Calculated properties

Q: What does r2SCAN on r2SCAN+rVV10 geometries give for a Br atom (bonded to Ti, and to Al of the surface; one of 4 alike) of intact adsorbed TiBr4 on bare (110) face of NiAl (coverage 1.08 × 10¹⁴ cm⁻²)?
A: The Bader charge of Br (ground state) is -0.66 e, the Bader charge of Br (with the core hole, counting its charge) is -0.06 e and the adsorbate's gain of Bader electrons with the core hole (which overstates the charge transfer) is 0.58.

Task: estimate the r2SCAN on r2SCAN+rVV10 geometries result for a Br atom (in Br3Hf; bonded to Hf, and to Si of the surface) of reacted HfBr4 (split into Br3Hf (on O and Si) and Br (on Si)) on dehydrated a-SiO2 surface carrying free OH groups (1.4 per nm²) alongside strained, exposed Si atoms (coverage 0.69 × 10¹⁴ cm⁻²) (remark: one small patch, and a learned potential made the glass; the surface is metastable, as it has a lower form; other products may be lower).
Answer: Bader charge of Br (ground state) -0.67 e, Bader charge of Br (with the core hole, counting its charge) 0.06 e and adsorbate's gain of Bader electrons with the core hole (which overstates the charge transfer) 0.22

Q: What does r2SCAN on r2SCAN+rVV10 geometries give for a Br atom (bonded to Hf, and to 3 Ru of the surface; one of 2 alike) of intact adsorbed HfBr4 on bare Ru(0001) surface (coverage 0.99 × 10¹⁴ cm⁻²)?
A: The Bader charge of Br (ground state) is -0.47 e, the Bader charge of Br (with the core hole, counting its charge) is -0.02 e and the adsorbate's gain of Bader electrons with the core hole (which overstates the charge transfer) is 0.67.

Q: What does r2SCAN on r2SCAN+rVV10 geometries give for a Br atom (bonded to H, and to Al of the surface) of intact adsorbed HBr on bare AlN(10-10) (coverage 1.08 per nm²) (remark: at best metastable, as a reacted form is lower)?
A: The Bader charge of Br (ground state) is -0.17 e, the Bader charge of Br (with the core hole, counting its charge) is 0.32 e and the adsorbate's gain of Bader electrons with the core hole (which overstates the charge transfer) is 0.28.

Q: What does r2SCAN on r2SCAN+rVV10 geometries give for a Br atom (bonded to Si; one of 3 alike) of intact adsorbed SiBr4 on clean NiSi(010) (Pnma setting, b the shortest axis) (coverage 0.89 × 10¹⁴ cm⁻²) (remark: the thin slab distorts; the surface is metastable, as it has a lower form; at best metastable, as a reacted form is lower)?
A: The Bader charge of Br (ground state) is -0.64 e and the range of the initial-state Br 3d5/2 shifts over the like atoms (highest less lowest) is 0.18 eV.

Task: estimate the r2SCAN on r2SCAN+rVV10 geometries result for a Br atom (bonded to Hf; accepting an H bond from O; one of 4 alike) of intact adsorbed HfBr4 on OH/4H-SiC(0001) (1 OH on every top-layer Si) (coverage 1.02 × 10¹⁴ cm⁻²) (remark: an idealized termination).
Answer: Bader charge of Br (ground state) -0.59 e, Bader charge of Br (with the core hole, counting its charge) 0.09 e, adsorbate's gain of Bader electrons with the core hole (which overstates the charge transfer) 0.15 and range of the initial-state Br 3d5/2 shifts over the like atoms (highest less lowest) 0.06 eV

Task: estimate the r2SCAN on r2SCAN+rVV10 geometries result for a Br atom (bonded to Si of the surface; one of 2 alike) of reacted Br2 (split into 2 × Br (on Si)) on Si(100)-p(2×2) (clean, buckled dimers) (coverage 0.85 × 10¹⁴ cm⁻²) (remark: other products may be lower).
Answer: Bader charge of Br (ground state) -0.67 e, Bader charge of Br (with the core hole, counting its charge) 0.03 e, adsorbate's gain of Bader electrons with the core hole (which overstates the charge transfer) 0.27 and range of the initial-state Br 3d5/2 shifts over the like atoms (highest less lowest) 0.16 eV

Q: What does r2SCAN on r2SCAN+rVV10 geometries give for a Br atom (bonded to Hf, and to 2 W of the surface; one of 2 alike) of intact adsorbed HfBr4 on bare W(110) (coverage 0.88 per nm²) (remark: at best metastable, as a reacted form is lower)?
A: The Bader charge of Br (ground state) is -0.60 e, the Bader charge of Br (with the core hole, counting its charge) is -0.07 e and the adsorbate's gain of Bader electrons with the core hole (which overstates the charge transfer) is 0.62.

Task: estimate the r2SCAN on r2SCAN+rVV10 geometries result for a Br atom (in Br2Sn; bonded to Sn, and to 3 Cu of the surface; one of 2 alike) of reacted SnBr4 (split into Br2Sn (on Cu) and 2 × Br (on Cu)) on bare Cu(111) surface (coverage 1.14 × 10¹⁴ cm⁻²) (remark: other products may be lower).
Answer: Bader charge of Br (ground state) -0.48 e, Bader charge of Br (with the core hole, counting its charge) 0.00 e and adsorbate's gain of Bader electrons with the core hole (which overstates the charge transfer) 0.69